Simulation summary

r²SCAN gives a Ga atom (bonded to 5 O; 4.00 Å from the defect) at an O vacancy holding one H (charge +1; as H on metal; the missing O was bonded to 3 Ga; nearest metals Ga at 1.6 Å, Ga at 2.7 Å, Ga at 3.2 Å, Ga at 3.4 Å and Zn at 3.4 Å) in amorphous Ga-Zn-O with Ga:Zn = 2:1 (remark: such values missed their lab check; a learned potential made the glass; the sign means little, as η is near 1) a ⁷¹Ga quadrupole coupling C_Q (eQV_zz/h) of -4.9 MHz and an asymmetry parameter of the nuclear quadrupole interaction of 0.97.